Calculated properties

- polar orthorhombic (Pca21) HfO2 with Sm on 18.8% of the cation sites and compensating vacancies on 4.69% of the O sites, stress-free, one quasi-random Hf26Sm6O61 cell, single domain, axis 1 the long one and 3 along the polarization as counted from fluorite: r²SCAN+rVV10 (remark: not checked against measurements; the polar phase is strongly distorted) piezoelectric stress constant e33 -0.70 C/m², piezoelectric stress constant e31 -0.45 C/m², piezoelectric stress constant e32 -0.53 C/m², piezoelectric stress constant e15 0.16 C/m², piezoelectric stress constant e24 0.53 C/m²
- ClF3 adsorption on Ge(100)-2×1 with a single Cl on each atom of every dimer, associative (non-dissociative) adsorption at 0.78 nm⁻²: RPBE-D3//r²SCAN+rVV10 (remark: not checked against measurements; at best metastable, as a reacted form is lower in r2SCAN+rVV10) electronic adsorption energy ΔE_ads, exothermic negative -0.22 eV
- HfCp2Me2 adsorbed on 4H-SiC(0001), with one OH on each top Si atom, coverage 1.02 per nm², intact: ωB97M-V//r²SCAN+rVV10 (remark: not checked against measurements; an idealized termination) electronic adsorption energy ΔE_ads, exothermic negative -0.74 eV
- low-cristobalite SiO2(101) with 4.9 single silanol groups per square nanometre, reaction O-MoCl4* + N2H4 → O-MoCl3(NHNH2)* + HCl (co-reactant's ligand exchange; following O-H* + MoCl5 → O-MoCl4* + HCl; the grafted Mo is bonded to one O of the surface), slab model with a 1.63 nm² lateral cell: r²SCAN+rVV10 difference in zero-point energy between the transition state and the adsorbed state -0.12 eV, change in the transition-state energy on including ZPE, versus separated reactants 0.01 eV, zero-point vibrational energy (ZPVE) correction to the adsorption energy of the reactant before it reacts 0.13 eV, ΔZPE of reaction (separated reactants → separated products) -0.11 eV